When orthorhombic MnCo (space group Pmma, No. 51) (at 2 GPa) is calculated with LDA (VWN), the density of states within about 0.2 eV of the Fermi level is 0.976 states/eV per atom and the mean Fermi velocity is 2.823 10⁵ m/s.
When Na4KH5 (space group R-3m) is calculated with r²SCAN, the static permittivity is 8.7.
When YPd4Ag (space group F-43m) is calculated with HSE, the lowest optical phonon at the zone centre (negative if imaginary) is 47.80 cm⁻¹.
We ran DFT-LDA on MnAl (space group Pm-3m) and found that its density of states within about 0.2 eV of the Fermi level is 1.094 states/eV per atom, its mean Fermi velocity is 2.679 10⁵ m/s, its spin polarisation near the Fermi level is -82.52 % and its largest spin moment on one atom is 1.759 μB. Experimentally, MnAl (τ, P4/mmm) has an ordered moment of 1.94 μB (for Mn).